{"compound": "(100)-oriented Si0.5Ge0.5 with a 2×1 surface whose dimer atoms each carry one H", "system": "etch step (*GeH)(*Si)2Si(OH) + H2O(g) + H2O(g) → (*GeH)(*Si)Si(OH)2 + *SiH + H2O(g) (H2O breaking the Si-Si back bond, with a second H2O as the proton's relay), Si site, nearest neighbors before the step: O 1.66 Å, Si 2.35 Å, Si 2.36 Å, Ge 2.47 Å, bond broken: 2.36 Å, cell area: 1.22 nm²", "method": "r2SCAN+rVV10", "remark": "one random arrangement of the alloy", "Si-O distance at the transition state (a bond that the reaction forms) [Å]": 1.70, "O-H distance at the transition state (a bond that the reaction forms) [Å]": 1.04, "Si-H distance at the transition state (a bond that the reaction forms) [Å]": 1.90, "O-H distance at the transition state (a bond that the reaction breaks, shorter of two) [Å]": 1.14, "O-H distance at the transition state (a bond that the reaction breaks, longer of two) [Å]": 1.45, "Si-Si distance at the transition state (a bond that the reaction breaks) [Å]": 3.48}